At the SCAN level, AlAsGa$_{2}$InSb$_{3}$ (Amm2, No. 38) (remark: doubtful: it includes the strain energy of another functional's geometry) shows an energy of mixing from InGa2AlSb4 and InGa2AlAs4 in the Amm2 structure of 14.25 meV/atom.